monoclinic HfO2 [P21/c], Sn on Hf's site next to Ta on Hf's site | HSE06 | metastable (+/0) CTL above the VBM 4.54 eV | metastable (+/0) CTL below the CBM 1.15 eV | metastable (0/−) CTL above the VBM 4.03 eV | metastable (0/−) CTL below the CBM 1.65 eV